First-principles data

CHGNet 0.3.0 (machine-learned potential) gives the (010) surface of NbMnP (Pnma) (5.4 Å film) a surface energy σ of 1.18 J m-2. GGA-PBEsol gives a (001)-oriented surface of B11 AgZr (P4/nmm) (19.6 Å thick layer) a surface energy σ of 2.49 J m-2. GGA-PBE predicts that a (112̄0)-oriented surface of InBP₂ (R3m) (7.4 Å thick layer) has a surface energy σ of 0.08 J m-2. PET-OMAD-S (machine-learned potential) predicts that the (010) surface of RhSi (P21/c) (9.2 Å film) has a surface energy σ of 1.91 J m-2. MACE-MPA-0 (machine-learned potential) predicts that a (100)-oriented surface of TiSi2-type TiGe₂ (4.9 Å thick layer) has a surface energy σ of 1.18 J m-2. GGA-PBE predicts that the (110) surface of B33 ZrNi (Cmcm) (12.5 Å film) has a surface energy σ of 1.92 J m-2. GGA-PBE predicts that a (010)-oriented surface of ZnHgCd₃Te₅ (Cm) (9.1 Å thick layer) (remark: doubtful: it includes the strain energy of another functional's geometry) has a surface energy σ of 0.16 J m-2. PET-MAD-S 1.6 (machine-learned potential) predicts that a (112̄0)-oriented surface of Cd₂SSe (P3m1) (6.3 Å thick layer) has a surface energy σ of 0.39 J m-2. LAK predicts that a (101̄0)-oriented surface of SnPbS₂ (R3̄m) (5.9 Å thick layer) (remark: doubtful: it includes the strain energy of another functional's geometry) has a surface energy σ of 0.20 J m-2. PET-OMat-S (machine-learned potential) gives the (010) surface of NiAgAl2 (C2/m) (7.1 Å film) a surface energy σ of 1.23 J m-2. GGA-PBEsol gives a (100)-oriented surface of ZrSiO₄ (I4̄m2) (7.4 Å thick layer) a surface energy σ of 0.74 J m-2. rSCAN gives a (010)-oriented surface of AlGa₂NP₂ (Cm) (7.3 Å thick layer) (remark: doubtful: it includes the strain energy of another functional's geometry) a surface energy σ of 0.87 J m-2. DFT-LDA predicts that the (110) surface of cubic BAs (F-43m) (20.4 Å film) (remark: doubtful: it includes the strain energy of another functional's geometry) has a surface energy σ of 1.82 J m-2. SevenNet-0 (machine-learned potential) gives the (100) surface of TaNb3N4 (Imm2) (7.4 Å film) a surface energy σ of 1.63 J m-2. GGA-PBEsol gives a (100)-oriented surface of GeSiO₄ (P4̄2₁m) (6.5 Å thick layer) a surface energy σ of 1.17 J m-2. r²SCAN+SOC gives a (112̄0)-oriented surface of Al₂CuAg (P6̄m2) (8.5 Å thick layer) (remark: doubtful: it includes the strain energy of another functional's geometry) a surface energy σ of 1.05 J m-2.